Simulation summary

a-SiO2 with 4.1 surface OH sites per nm², band of the O-H stretch of hydrogen-bonded OH bonded to Si (one mode per cell) at the reacting site before the step O-H* + O-HfBr3* → (O)2HfBr2* + HBr (earlier: HfBr4 binds at O-H and loses Br as HBr), 1.5 nm² surface cell by DFT-PBEsol (remark: such values missed their lab check in r2SCAN+rVV10; one small patch, and a learned potential made the glass) → harmonic normal-mode frequency 3305 cm-1